| Formula | System | Functional | Remark | Charge state of lowest formation energy with EF at the VBM of In2O3 in the bixbyite structure [e] | Charge state of lowest formation energy with EF at the CBM of In2O3 in the bixbyite structure [e] |
|---|---|---|---|---|---|
| Zn_In near the a-Al2O3/bixbyite In2O3(001) interface | 3.9 Å into the bixbyite In2O3 from interface 1 | HISS | one site in one model; shallow levels aren't counted | 1 | -1 |